We ran HSEsol on ZrVAu in P4/nmm (at 2.5 GPa) and found that its electronic density of states near the Fermi level (within about 0.2 eV) is 0.699 states/eV per atom.